Simulation summary

Crystal; Symmetry; Case; Functional; Remark; Minimum S-Al distance [Å]; Minimum S-Co distance [Å]; off-center displacement of S from the vacancy at the nearest ideal Co site [Å]
cobalt aluminide (CoAl); #221; bound S–vacancy pair, with the vacancy on the Co site,, S coordination: 8 Al + 6 Co; r2SCAN; run without spin, though r2SCAN would give the crystal moments; 2.51; 2.86; 0.00